Simulation summary

complex of one oxygen vacancy and 2 hydrogen atoms near the a-Al₂O₃/a-In₃GaZn₂O₈ interface, 0.4 Å into the a-Al₂O₃ from interface 1 | HISS (remark: one site in one model; one charge is only metastable; the passivant doesn't stay bonded at the defect; its depth differs with its charge; the same calculation in HSE06 missed its lab check) | (+4/+2) charge transition level above the VBM of amorphous In₃GaZn₂O₈: 3.28 eV
regular Hf atom (as a self-trapping site) near the interface of amorphous HfO2 on amorphous In3GaZn2O8, layer: amorphous HfO₂, distance from interface 1: 2.4 Å, bonded atoms: 6 O | r2SCAN (remark: one site in one model; one charge is only metastable; the glass itself may hold the carrier; includes a wider rearrangement of the stack; involves a charge at which the stack's own anions bond to each other; not converged with the cell's size; the same calculation in HSE06 missed its lab check) | (+2/0) charge transition level above the VBM of amorphous In₃GaZn₂O₈: -0.47 eV